Simulation summary

Formula; Symmetry; System; Method; Calculated energy gap [eV]
Al₆Eu₂CaGe₆; P3̄1m; -1.5% biaxial strain parallel to (0001); PBEsol; 0.00